First-principles data

Task: estimate the derived from AMSET without the carriers' screening of phonons (r2SCAN's bands fitted to HSE06's, with spin-orbit coupling), and from the phonons' Boltzmann equation (r2SCAN) result for K2PbUO6 [Fm-3m] (temperature: 300).
Answer: n-type zT_max at 900 K with κ_lat extrapolated from 300 K 0.15

Task: estimate the derived from AMSET without the carriers' screening of phonons (r2SCAN's bands fitted to HSE06's, with spin-orbit coupling), and from the phonons' Boltzmann equation (r2SCAN+rVV10) result for Au3TaTe4 [P-43m] (temperature: 300).
Answer: n-type zT_max at 900 K with κ_lat extrapolated from 300 K 2.05

Q: What does derived from AMSET without the carriers' screening of phonons (r2SCAN's bands fitted to HSE06's, with spin-orbit coupling), and from the phonons' Boltzmann equation (r2SCAN+rVV10) give for AuInSiTe4 [C2]?
A: The n-type zT_max at 900 K with κ_lat extrapolated from 300 K is 1.37.

Q: What does derived from AMSET without the carriers' screening of phonons (r2SCAN's bands fitted to HSE06's, with spin-orbit coupling), and from the phonons' Boltzmann equation (r2SCAN) give for Ba2Pb3O8 [C2/m] (temperature: 300)?
A: The n-type zT_max at 900 K with κ_lat extrapolated from 300 K is 0.12.